Computed values

TiIr3 in P63/mmc, (10-10) surface, 9.5 Å film by SG4 (remark: doubtful: it includes the strain energy of another functional's geometry) => specific surface energy 2.98 J/m2
molybdenum digermanide in P6<sub>2</sub>22, (0001) face, 13.5 Å thick film by DFT (LDA) => work function φ 4.58 eV
1T-VS2 in P-3m1 by r2SCAN+SOC => average DOS within approximately ±0.4 eV of the Fermi level 0.572 states/eV per atom, highest spin moment of any atom 1.152 μB, maximum magnitude of the site-projected orbital moment 0.017 μB
Ge<sub>2</sub>MnPdSr in I-4m2 by hybrid DFT (HSE06) (remark: doubtful: it includes the strain energy of another functional's geometry) => E<sub>f</sub> -0.59 eV atom⁻¹
CoFe<sub>2</sub>O<sub>9</sub>Sr<sub>3</sub> in P-3m1, La-for-Sr substitution (site 1 of 2), 1/9 substitution by DFT (r2SCAN) => average DOS within approximately ±0.4 eV of the Fermi level 0.221 states/eV per atom, spin polarization near the Fermi level -23.21 %, total spin magnetic moment of the cell 29.01 μB, highest spin moment of any atom 3.133 μB
CoPtNi2Al4 in P4mm by PBEsol+SOC => average DOS within approximately ±0.2 eV of the Fermi level 0.426 states/eV per atom, highest spin moment of any atom 0.440 μB, maximum magnitude of the site-projected orbital moment 0.019 μB
Al<sub>16</sub>Rh<sub>7</sub>Ti<sub>6</sub> in Fm-3m, Cu-for-Rh substitution (site 1 of 2), 1/7 substitution by MACE-MPA-0 (machine-learned potential) => substitution energy E<sub>sub</sub> 1.79 eV
Be<sub>12</sub>Pd in I4/mmm, neutral Be vacancy (site 2 of 3), periodic cell with 52 atoms by HSEsol => average DOS within approximately ±0.4 eV of the Fermi level 0.127 states/eV per atom
HfMoN<sub>2</sub> in P312, Bi-for-Mo substitution (site 3 of 3), 1/9 substitution by DFT (r2SCAN) => substitution energy E<sub>sub</sub> 5.25 eV
Ti6V6MnCu2 in Fmmm by DFT (r2SCAN) => calculated density 6.057 g/cm^3, mean distance to the closest neighbouring atom 2.564 Å, unit cell dimension a 4.317 Å, lattice constant b 12.91 Å, c lattice constant 15.24 Å, mean separation ⟨d⟩ between manganese and its 8 closest neighbors 2.605 Å
Ir3RhAl6 in P3m1 by DFT (r2SCAN) => average DOS within approximately ±0.4 eV of the Fermi level 0.452 states/eV per atom
N<sub>2</sub>NaTa in I-42d, neutral Na vacancy, periodic cell with 32 atoms by DFT (PBEsol) => total spin magnetic moment of the cell 0.999 μB, highest spin moment of any atom 0.104 μB
As1 Br6 K1 Li2 in R-3, (11-20) face, 13.4 Å film by TASK => valence band maximum below the vacuum level 7.03 eV
HfS<sub>6</sub>SnZr in R3, 2D sheet, thickness 1 layer by optB88-vdW => valence band maximum below the vacuum level 6.92 eV
Al<sub>3</sub>GaSc<sub>12</sub> in P4/mmm, neutral Sc vacancy (site 3 of 5), supercell size: 32 atoms, reference: pure elements by DFT (r2SCAN) => formation energy 1.50 eV
molybdenum mononitride in P3m1 by PBEsol+DMFT => largest paramagnetic-state d-shell local moment at long times 0.108 μB, instantaneous d-shell moment (maximum over sites) 1.697 μB
Sb2CrS6 in C2/m, sheet, 1 layer by BEEF-vdW (remark: doubtful: it includes the strain energy of another functional's geometry) => E<sub>f</sub> -0.29 eV atom⁻¹
Cl<sub>2</sub>NbSe<sub>2</sub> in P-1, 2D sheet, thickness of 2 layers by HSE06+D3 => CBM depth below vacuum 3.77 eV
AlIn<sub>6</sub>PSb<sub>6</sub> in P1, neutral Al on the Sb site (site 4 of 6), periodic cell with 28 atoms by MVS => computed largest gap near E<sub>F</sub> 1.266 eV, computed E<sub>gap</sub> (HOMO-LUMO) 0.000 eV
HfS<sub>4</sub>Sn in P-3m1, neutral Hf vacancy, supercell size: 36 atoms, reference: pure elements by r2SCAN+D3(BJ) => formation energy 7.96 eV
Ag<sub>7</sub>Pd<sub>2</sub> in P-31m, In-for-Ag substitution (next to 10 Ag and 2 Pd), 1/21 substitution by hybrid DFT (HSE06) (remark: doubtful: it includes the strain energy of another functional's geometry) => substitution energy E<sub>sub</sub> -0.37 eV
gallium niobate in Pnc2, (010) face, 4.7 Å thick film by SevenNet-l3i5 (machine-learned potential) => specific surface energy 0.78 J/m2
AlAu<sub>4</sub>Y<sub>5</sub> in P4/mmm, (110) face, 7.5 Å thick film by DFT (LDA) => work function φ 3.11 eV
manganese aluminum in Pm-3m, (110) face, 18.5 Å thick film by MACE-MPA-0 (machine-learned potential) => specific surface energy 1.73 J/m2
As<sub>2</sub>SrZn<sub>2</sub> in I4/mmm, (101) face, 11.5 Å thick film by MS-PBEl => computed direct band gap 0.983 eV
HNaSb<sub>2</sub>Sr<sub>3</sub> in Immm by DFT (LDA) => orientationally averaged effective hole mass (harmonic average) 0.258 m₀
ClMoO<sub>5</sub>PRb in P4/nmm, (100) face, 12.9 Å thick film by DFT (r2SCAN) => mean distance to the closest neighbouring atom 1.822 Å, film thickness (nucleus to nucleus) 12.02 Å, minimum distance between any two atoms 1.476 Å
magnesium cyanamide in R-3m, Ni-for-Mg substitution, 1/16 substitution by DFT (PBEsol) => substitution energy E<sub>sub</sub> 3.88 eV
zircon-type ZrSiO<sub>4</sub>, Ru-for-Si substitution, 1/8 substitution by r2SCAN+D3(BJ)-ATM => computed largest gap near E<sub>F</sub> 1.088 eV, computed E<sub>gap</sub> (HOMO-LUMO) 0.325 eV [experiment: undoped ZrSiO4 (body-centred tetragonal, I41/amd): band gap 6.5 eV (approximate experimental value)]
HgMgTe<sub>3</sub>Zn in Cm, Bi-for-Hg substitution, 1/6 substitution by WC => computed largest gap near E<sub>F</sub> 0.913 eV, computed E<sub>gap</sub> (HOMO-LUMO) 0.000 eV
Cr<sub>2</sub>NbW in P4/mmm, Mo-for-W substitution, 1/8 substitution by DFT (PBEsol) => substitution energy E<sub>sub</sub> 0.07 eV
cristobalite-type germania in P4<sub>1</sub>2<sub>1</sub>2, (001) face, 9.0 Å thick film by DFT (r2SCAN) => mean distance to the closest neighbouring atom 1.717 Å, film thickness (nucleus to nucleus) 8.208 Å, minimum distance between any two atoms 1.628 Å